DFT results

| formula | functional | valence offset (film less substrate) [eV] | conduction offset (film less substrate) [eV] |
|---|---|---|---|
| F4̄3m SiGe(110) on top of P2₁/c Sr₂B₂O₅(001) | r2SCAN+rVV10 with HSE06 band edges | 5.22 | 0.06 |
| Cmce LaOS(201) on top of Fm3̄m NaI(100) | r2SCAN+rVV10 with HSE06 band edges | 1.33 | -0.63 |